Crystal	Symmetry	Case	Method	Remark	Result
FeNi5Pd2	I4/mmm	pressurized to 6 GPa	PBEsol	-	volume strain ε_V -2.580 %
KNi2Te2	I4/mmm	-	HSE06	doubtful: it relaxed to a cell whose proportions differ from the given one's by over 8%	average volume per atom 23.8 Å3/atom
Cl6InW	F-43m	-	r²SCAN	-	DOS within ~0.2 eV of E_F 1.081 states/eV per atom
Al4As5In2Sb	P3m1	-	PBEsol	-	m_h* (harmonic average over directions) 0.157 m_0
GeO8SiTi2	I-4m2	-	r²SCAN	-	crystal density 4.439 g/cm3; mean nearest-neighbour distance 1.729 Å; lattice constant a 6.317 Å; c-axis lattice parameter 6.084 Å; mean distance d_avg of the 8 nearest atoms from the Ti site 2.111 Å
CaGaOY2	P4/mmm	-	r2SCAN-L	-	average volume per atom 20.7 Å3/atom
AsCrOSi	Pmma	-	SOGGA11	-	net magnetization 0.63 Bohr magnetons per atom
ordered TiSi0.5Ge0.5	Pmmm	shear strain of +3% between the [001] and [100] directions	PET-OMat-S (machine-learned potential)	-	E(ε) − E(0) 1.982 meV atom⁻¹; shear stress 1.430 GPa